Computed values

## AlO<sub>6</sub>ScY<sub>2</sub> in P4<sub>2</sub>, (101)-oriented surface
DFT (r2SCAN) results
remark: perhaps lowered by a distortion
surface energy: 1.4 J/m2